First-principles data

* complexation of aqueous Ti(OH)4(H2O)2 by C6H6O to form Ti(C6H5O)(OH)3(H2O) plus 2 H2O, ligand, in any protonation state: phenolate: DLPNO-CCSD(T)/CBS//B3LYP-D4 plus ωB97M-V/SMD solvation with no outer waters (remark: not checked against measurements, and ωB97M-V/SMD's mean absolute error on binding constants is 8.1 log units) log K at 25 °C 2.8